We ran DFT (r2SCAN) on a Ga atom (bonded to 4 O; 3.38 Å from the defect) at interstitial H (charge +1; as a hydroxyl; nearest metals Ga at 2.3 Å, Ga at 2.3 Å, Ga at 2.5 Å, Ga at 3.3 Å and Ga at 3.3 Å) in a-GaZnO (Ga:Zn = 5:1) (remark: not checked against measurements; a learned potential made the glass; without the cell's charged background, about 0.2 eV higher per unit of positive charge; with the core hole its sign may differ) and found that its initial-state Ga 1s binding-energy shift (relative to its element's mean in the defect-free film) is 0.43 eV and its initial-state Ga 1s binding-energy shift (relative to the same atom without the defect) is 0.08 eV.

When a Ga atom (bonded to 5 O; 2.87 Å from the defect) at interstitial H (charge -1; as H on metal; nearest metals Ga at 1.7 Å, Ga at 1.8 Å, Ga at 2.6 Å, Ga at 2.9 Å and Ga at 3.2 Å) in am-Ga2O3 is calculated with DFT (r2SCAN) (remark: not checked against measurements; a learned potential made the glass; usually not the lowest form at this charge; without the cell's charged background, about 0.2 eV higher per unit of positive charge; with the core hole its sign may differ), the initial-state Ga 1s binding-energy shift (relative to its element's mean in the defect-free film) is -0.34 eV and the initial-state Ga 1s binding-energy shift (relative to the same atom without the defect) is -0.35 eV.

When a Ga atom (bonded to 4 O; 3.82 Å from the defect) at an O vacancy holding two H (charge +2; as one H on metal and a hydroxyl; the missing O was bonded to 2 Ga and 2 Zn; nearest metals Ga at 1.7 Å, Ga at 2.3 Å, Zn at 2.4 Å, Zn at 2.5 Å and Ga at 3.5 Å) in a-GaZnO (Ga:Zn = 2:1) is calculated with DFT (r2SCAN) (remark: not checked against measurements; a learned potential made the glass; without the cell's charged background, about 0.2 eV higher per unit of positive charge; with the core hole its sign may differ), the initial-state Ga 1s binding-energy shift (relative to its element's mean in the defect-free film) is 0.18 eV and the initial-state Ga 1s binding-energy shift (relative to the same atom without the defect) is 0.10 eV.

We ran DFT (r2SCAN) on a Ga atom (bonded to 5 O; 2.52 Å from the defect) at interstitial H (charge +1; as a hydroxyl; nearest metals In at 2.5 Å, Ga at 2.5 Å, Ga at 2.7 Å, Ga at 3.1 Å and Ga at 3.1 Å) in a-InGaO (In:Ga = 1:1) (remark: not checked against measurements; a learned potential made the glass; includes a lasting rearrangement of the glass; without the cell's charged background, about 0.2 eV higher per unit of positive charge; with the core hole its sign may differ) and found that its initial-state Ga 1s binding-energy shift (relative to its element's mean in the defect-free film) is -0.05 eV and its initial-state Ga 1s binding-energy shift (relative to the same atom without the defect) is 0.17 eV.

When a Ga atom (bonded to 5 O; 3.52 Å from the defect) at interstitial H (charge -1; as H on metal; nearest metals Zn at 1.6 Å, Zn at 1.8 Å, Zn at 2.9 Å, In at 3.3 Å and Ga at 3.5 Å) in a-InGaZnO (In:Ga:Zn = 1:2:1) is calculated with DFT (r2SCAN) (remark: not checked against measurements; a learned potential made the glass; usually not the lowest form at this charge; includes a lasting rearrangement of the glass; without the cell's charged background, about 0.2 eV higher per unit of positive charge; with the core hole its sign may differ), the initial-state Ga 1s binding-energy shift (relative to its element's mean in the defect-free film) is -0.07 eV and the initial-state Ga 1s binding-energy shift (relative to the same atom without the defect) is -0.05 eV.

When a Ga atom (with a share of the trapped electrons; neighbours O at 1.83, 1.90 and 1.91 Å; nearest metal In at 2.64 Å; 1.48 Å from the defect) at an O vacancy (charge 0; the missing O was bonded to 1 In, 1 Ga and 1 Zn; nearest metals Ga at 1.5 Å, In at 1.8 Å, Zn at 2.5 Å, Ga at 3.3 Å and Ga at 3.5 Å) in a-InGaZnO (In:Ga:Zn = 1:4:1) is calculated with DFT (r2SCAN) (remark: not checked against measurements; a learned potential made the glass; with the core hole its sign may differ), the initial-state Ga 1s binding-energy shift (relative to its element's mean in the defect-free film) is -0.25 eV and the initial-state Ga 1s binding-energy shift (relative to the same atom without the defect) is 0.26 eV.

When a Ga atom (bonded to 4 O; 3.05 Å from the defect) at an O vacancy (charge +2; the missing O was bonded to 4 Zn; nearest metals Zn at 1.8 Å, Zn at 2.1 Å, Zn at 2.4 Å, Zn at 2.5 Å and Ga at 3.0 Å) in a-GaZnO (Ga:Zn = 1:1) is calculated with DFT (r2SCAN) (remark: not checked against measurements; a learned potential made the glass; without the cell's charged background, about 0.2 eV higher per unit of positive charge; with the core hole its sign may differ), the initial-state Ga 1s binding-energy shift (relative to its element's mean in the defect-free film) is 0.12 eV and the initial-state Ga 1s binding-energy shift (relative to the same atom without the defect) is -0.05 eV.